First-principles data

Calculations on the (010) surface of triclinic Ca8In3 (P-1, triclinic) (outermost layer half a layer of Ca2In, subsurface Ca) with DFT-r2SCAN yield a tensile surface stress averaged over directions of 0.6 N/m.

With DFT-r2SCAN, we obtain for the (001) surface of tetragonal LaPd2Al2 (P4/nmm, tetragonal) (outermost layer Al, subsurface 2 Pd and, on the other side, outermost layer La, subsurface Pd) a mean surface energy of 1.31 J/m² and a mean tensile surface stress averaged over directions of 1.9 N/m.

Calculations on the (010) surface of orthorhombic Cd2ZnSe3 (Imm2, orthorhombic) (outermost layer CdSe, subsurface ZnSe) with r2SCAN+rVV10 yield a tensile surface stress averaged over directions of 0.2 N/m.

Calculations on a Cl-for-O substitution in triclinic Mg2B2O5 (2i site at (0.27, 0.72, 0.51)) with DD-RSH-CAM yield a transition level above valence band (+1/-1) of 6.58 eV and a transition level below conduction band (+1/-1) of 3.13 eV.